First-principles data

PBEsol+D3(BJ) run on LaUAs2 (space group P4/mmm), (110) surface, 11.8 Å film finished: magnetic moment = 0.6 μB/atom